First-principles data

compound & symmetry & system & functional & remark & result \\
\hline
C15 Pt$_2$Pu & - & gold substitutional on platinum, 1 in every 16 substituted & r²SCAN & doubtful: the cells may be in different spin or electronic states, so their differences needn't come from the stated change & density of electronic states g(E) within roughly 0.4 eV on either side of the Fermi level 1.095 states/eV per atom; spin polarisation near the Fermi level 62.63 %; M$_{tot}$ per cell 42.06 μ_B; largest on-site spin moment 5.220 μ_B \\
Ga4Al4N7As & Cm & neutral O interstitial, 32-atom cell & r²SCAN & - & density of electronic states g(E) within roughly 0.4 eV on either side of the Fermi level 0.001 states/eV per atom \\
RuLaSi$_2$ & P2$_1$/m & gold substitutional on ruthenium, 1 in every 8 substituted & GGA-PBEsol & - & density of electronic states g(E) within roughly 0.4 eV on either side of the Fermi level 0.419 states/eV per atom \\
BiV$_5$Zr$_6$C$_2$ & Cm & small pair separation & GGA-PBEsol & doubtful: the cells may differ in a second way, such as a distortion that only some of them made, so their differences needn't come from the stated change & density of electronic states g(E) within roughly 0.4 eV on either side of the Fermi level 1.040 states/eV per atom \\